Simulation summary

| crystal | symmetry | method | remark | m_e* [mₑ] |
|---|---|---|---|---|
| Sr3STe2 | I4/mmm | PBEsol+D3 | doubtful | 0.38 |
| ZrTe2S6 | #12 | rVV10 | - | 0.42 |
| Sn2SrTe3 | #164 | DFT-PBEsol | - | 0.16 |
| La2FeAlO6 | I4/m | DFT-PBEsol | not the ground state; doubtful | 1.92 |
| Mg3SSe2 | #156 | r²SCAN-L | - | 0.25 |
| Bi2Pb3Se6 | #166 | mTASK | - | 0.26 |
| HfCs2Cl4Br2 | #139 | r²SCAN+D3(BJ)-ATM | doubtful | 1.75 |
| Ag2HgSiTe4 | I-42m | mBJ | - | 0.10 |
| KB2SbO6 | #148 | r²SCAN+D3(BJ) | - | 0.81 |
| MgZn4Se4Te | Cm | DFT-r2SCAN | - | 0.14 |
| ZrMg6O8 | #225 | PBEsol+U+D3(BJ)-ATM | - | 0.37 |
| AuLaO3 | #11 | DFT-PBEsol | doubtful | 1.90 |
| CdMg4SSe4 | I-4m2 | DFT-HSE06 | - | 0.21 |
| MgRbSbI6 | #149 | r²SCAN-L | - | 1.34 |
| Zn5HgS3Se3 | #156 | mBJ | - | 0.28 |
| Sn2SrBaS4 | #10 | WC | - | 0.26 |